## WH2(cyclo[CCHCHCHCH])Cp adsorbed on W(110)
rev-vdW-DF2 results
shortest adsorbate-surface W-W bond length: 2.60 Å
minimum adsorbate–surface C–W distance: 2.20 Å
minimum adsorbate–surface H–W distance: 1.94 Å
d_max(W-C) within the adsorbate: 2.37 Å
largest C-C bond length inside the adsorbate: 1.48 Å
d_max(W-H) within the adsorbate: 1.84 Å